Q: What does r2SCAN+rVV10 shifted to the HSE06 gap give for Ba2GdAg5Se6 (C2/m, no. 12)?
A: The computed optical absorption onset relative to Eg is 0.32 eV, the direct absorption edge (α = 10 μm⁻¹) is 2.85 eV, the coefficient of direct absorption for 589 nm light is 0.29 per μm and the theoretical maximum power conversion efficiency of a 0.5 μm thick solar cell from direct absorption is 15.7 %.